ScInAl2S6 (R3) / DFT (PBEsol) / formation energy from the elements -1.15 eV atom⁻¹